According to r2SCAN+rVV10, CF4 adsorption on GaN(0001) covered by OH on 0.75 and H2O on 0.25 of the top Ga atoms (molecularly adsorbed at 0.95 per nm²) (remark: the slab has an unscreened polarization field; the surface is metastable, as it has a lower form) has a net Bader charge on the adsorbate of -0.01 e and a vacuum level shift on adsorption of 0.01 eV. According to r2SCAN with semicore states, a Ga atom (bonded to 4 O at 1.84 to 1.88 Å) in a-InGaZnO (In:Ga:Zn = 1:3:6) (pristine, quenched model 6) (remark: such values missed their lab check; a learned potential made the glass; the sign means little, as η is near 1) has a quadrupole coupling C_Q of ⁷¹Ga of 15.3 MHz. At the RPBE level, Mn diffusion along the Σ9 (111)/(-1-15)[1-10] asymmetric tilt grain boundary in fcc Cu (remark: the same calculation in r2SCAN missed its lab check; metastable, as the host can rebuild around the defect) shows an energy of the pair of substitutional Mn and a vacancy on Cu sites above the most stable state of Mn there of 0.65 eV and an energy of the Mn interstitial or interstitialcy above the most stable state of Mn there of 0.96 eV. According to PBEsol on r2SCAN geometries, Au diffusion by exchange with a vacancy in NbN in P-6m2, No. 187 (replacing nitrogen, with a nitrogen-site vacancy as its partner) (remark: the same calculation in r2SCAN missed its lab check) has an activation energy of diffusion at a fixed vacancy concentration of 2.31 eV.